First-principles data

With rev-vdW-DF2, we obtain for the band of the Si-H stretch of SiH bonded to Ge and two Si (one mode per cell) at the reacting site before the step Si2H6(g) → Si2H5* + H* (at two bonded surface atoms (bare Ge and bare Ge)) on Si(110) covered with hydrogen except at the reacting site (in-plane cell area of 1.3 nm²) a harm. freq. of 2049 cm-1.